Computed values

O vacancy with 2 N in place of 2 O beside it near the interface of amorphous SiO$_{2}$ on amorphous InGaZnO$_{4}$, within non-crystalline InGaZnO$_{4}$, 1.3 Å from interface no. 1 / r²SCAN (remark: one site in one model; the glass itself may hold the carrier; the defect moves or rebonds away from this site; includes a wider rearrangement of the stack; an unsure charge correction; the same calculation in HSE06 missed its lab check) / thermodynamic transition level ε(+6/+5) relative to the valence band maximum of amorphous InGaZnO$_{4}$: 0.95 eV / thermodynamic transition level ε(+6/+3) relative to the valence band maximum of amorphous InGaZnO$_{4}$: 0.56 eV / thermodynamic transition level ε(+5/+2) relative to the valence band maximum of amorphous InGaZnO$_{4}$: 0.46 eV